First-principles data

| formula | space group | system | method | average DOS within approximately ±0.4 eV of the Fermi level [states/eV per atom] |
|---|---|---|---|---|
| Pt3Ta2S2Se8 | No. 2 | Nb dopant on a Ta site, 1 out of 4 | SOGGA11 | 0.298 |
| GaMo2C MAX phase | No. 194 | S dopant on a C site, 1 out of 8 | r2SCAN+D3(BJ)-ATM | 0.526 |
| Sn2Al2Ba | No. 129 | neutral Sn antisite on the Al site (4-fold site), supercell size: 30 atoms | HSE06 | 0.308 |
| MgLaCu | P-62m | - | vdW-DF-cx | 0.900 |